Crystal	Symmetry	Case	Functional	Remark	Result
Zr4MnFeZn2	P4/mmm, no. 123	1:1 superlattice	DFT-r2SCAN	-	density 7.331 g/cm³; mean distance to the nearest neighbour 2.787 Å; lattice constant a 4.558 Å; lattice constant c 6.611 Å; mean distance from Fe to its 8 nearest neighbours 2.758 Å; mean distance from Mn to its 8 nearest neighbours 2.758 Å
MgZn3Hg2Te2Se4	Cm, no. 8	-	DFT-PBEsol	doubtful: the gap is so narrow that the bands may be inverted	hole mass (harmonic mean over directions) 0.121 m_e
2H-ScCuO2	-	-	MACE-MPA-0 (machine-learned potential)	-	energy of formation -2.5 eV/atom
Mo3W3Ge2	R-3	2 + 2 superlattice	DFT-r2SCAN	-	volume 15 Å³/atom
Cs2NiRhS4	P2/m, no. 10	3:3 superlattice	r²SCAN+rVV10	-	density of states within about 0.4 eV of the Fermi level 0.291 states/eV per atom; spin polarisation near the Fermi level 87.50 %; largest spin moment on one atom 0.968 μB
HfLi2Ag2Hg	Cm, no. 8	-	DFT-PBEsol	-	volume 17 Å³/atom
ordered Al0.5In0.5B2	Pmmm, no. 47	1:1 superlattice	DFT-PBEsol	-	bulk modulus 161 GPa
BaCuSi2	Cmcm	-	DFT-HSE06	-	volume 21 Å³/atom
Mo2NiPt	P2/m, no. 10	4:4 superlattice	DFT-r2SCAN	-	energy of formation -0.1 eV/atom
Sc2InAlN4	Pm, no. 6	-	rev-vdW-DF2	doubtful: it includes the strain energy of another functional's geometry	energy of formation -1.3 eV/atom
FeCoRuGe	R-3m, no. 166	2:2 superlattice	DFT-r2SCAN	-	density of states within about 0.4 eV of the Fermi level 0.297 states/eV per atom; spin polarisation near the Fermi level 55.18 %; shear modulus (Hill average) 90.85 GPa; Young's modulus (Hill average) 240.1 GPa; largest spin moment on one atom 3.183 μB; Poisson's ratio (Hill average) 0.321
FeNi4	I4/m	-	DFT-PBEsol	-	density of states within about 0.4 eV of the Fermi level 1.169 states/eV per atom; spin polarisation near the Fermi level -55.72 %; largest spin moment on one atom 2.687 μB
MoWAg2CuAl3	Pm, no. 6	2:2 superlattice	DFT-r2SCAN	-	density 8.771 g/cm³; mean distance to the nearest neighbour 2.684 Å; lattice constant a 7.618 Å; lattice constant b 3.805 Å; lattice constant c 8.361 Å; β of the conventional cell 90.00 °
YS2	Immm, no. 71	-	revTPSS	-	mean electron mass 0.55 m_e
ordered Cr4In0.5Ga0.5	P4/m, no. 83	1:1 superlattice	AM05	not the ground state; doubtful	density of states within about 0.4 eV of the Fermi level 0.754 states/eV per atom
MgCdSc4O2	R-3m	2 + 2 superlattice	DFT-r2SCAN	-	density 4.275 g/cm³; mean distance to the nearest neighbour 2.453 Å; lattice constant a 3.233 Å; lattice constant c 89.72 Å; mean distance from Mg to its 12 nearest neighbours 3.219 Å; mean distance from Cd to its 12 nearest neighbours 3.157 Å
Ru2P2SeS	P-1, no. 2	4:4 superlattice	DFT-HSE06	-	density 6.772 g/cm³; mean distance to the nearest neighbour 2.295 Å; lattice constant a 5.779 Å; lattice constant b 5.863 Å; lattice constant c 11.66 Å; mean distance from Se to its 4 nearest neighbours 2.378 Å
Au8CuAgIn2	Pmmm, no. 47	1:1 superlattice	mBEEF	doubtful: it includes the strain energy of another functional's geometry	energy of formation -0.1 eV/atom
Ti3Zn	Pm-3m, no. 221	-	DFT-r2SCAN	-	density 5.408 g/cm³; mean distance to the nearest neighbour 2.831 Å; lattice constant a 4.004 Å; mean distance from Zn to its 12 nearest neighbours 2.831 Å
MnCoRu4Sb2	P4/mmm, no. 123	1:1 superlattice	PET-OMat-S (machine-learned potential)	-	volume 15 Å³/atom
NaSrSb	F-43m, no. 216	-	DFT-HSE06	-	hole mass (harmonic mean over directions) 2.829 m_e
Ta3Te	Pm-3n, no. 223	-	N12	-	energy of formation 0.0 eV/atom
Ca2CdZnSe4	Pmm2	-	DFT-r2SCAN	-	mean electron mass 0.22 m_e
CrRu2Zn2	I4/mmm, no. 139	-	MACE-MPA-0 (machine-learned potential)	-	bulk modulus 161 GPa